Computed values

Compound  Case  Functional  Remark  Result
(-111)-oriented monoclinic HfO2 with a hydroxylated surface holding 2.3 terminal OH, 2.3 bridged OH and 2.3 H2O per square nanometre  surface O atom (bonded to 2 H and Hf; donating an H bond to O; 0.3 Å above the adsorbate-free surface's top heavy atom; one of 2 alike) beside intact adsorbed hexafluoroacetylacetone (enol), surface coverage 0.76 nm⁻²  r2SCAN ΔSCF on r2SCAN+rVV10 geometries  its lab check passed, but had no case like this; at best metastable, as a reacted form is lower; a bond of the surface opens  O 1s binding energy (referenced to the vacuum level of the adsorbate-free surface, calibrated to one measured line) 538.17 eV; oxygen 1s core-electron binding energy shift (ΔCEBE) from the same level in the substrate 3.43 eV; O 1s initial-state shift vs. the substrate line 1.62 eV; screening component of the substrate-referenced oxygen 1s binding-energy shift 1.81 eV
α-cristobalite SiO2(101) with 4.9 single silanols per nm²  O atom (in C4H11HfO2; bonded to C and Hf; one of 2 alike) of the adsorbed product of the step O-Hf(OEt)3* → O-HfH(OEt)2* + MeCH=O (earlier: Hf(OEt)4 monomer binds at O-H and loses OEt as EtOH), coverage 0.61 per nm²  PBEsol ΔSCF on r2SCAN+rVV10 geometries  its lab check passed, but had no case like this; the product may have lower forms  O 1s binding energy (referenced to the vacuum level of the adsorbate-free surface, calibrated to one measured line) 536.97 eV; oxygen 1s core-electron binding energy shift (ΔCEBE) from the same level in the substrate -0.97 eV
(-111)-oriented monoclinic ZrO2 after surface hydroxylation (4.5 × 10¹⁴ OH/cm² in bridging sites)  surface O atom (bonded to 3 Zr, and to Si of the adsorbate; 0.6 Å below the adsorbate-free surface's top heavy atom) beside intact adsorbed Si2Cl6, surface coverage 0.75 nm⁻²  HSE06 ΔSCF on r2SCAN+rVV10 geometries  its lab check passed, but had no case like this; partly dissociated, with a bond stretched by over 18%; a bond of the surface opens  O 1s binding energy (referenced to the vacuum level of the adsorbate-free surface, calibrated to one measured line) 535.57 eV; oxygen 1s core-electron binding energy shift (ΔCEBE) from the same level in the substrate 0.94 eV
hydroxylated hexagonal La2O3(0001), with 10.0 OH per nm²  surface O atom (bonded to 2 H and La; donating 2 H bonds to O; 0.5 Å above the adsorbate-free surface's top heavy atom) beside reacted acetylacetone (enol) (split into C5H7O2 (on La) and H (on O)), coverage 0.83 per nm²  PBEsol ΔSCF on r2SCAN+rVV10 geometries  its lab check passed, but had no case like this; one of several forms of this termination; the surface is metastable, as it has a lower form; other products may be lower; a little less sure, as it converged slowly  O 1s binding energy (referenced to the vacuum level of the adsorbate-free surface, calibrated to one measured line) 536.25 eV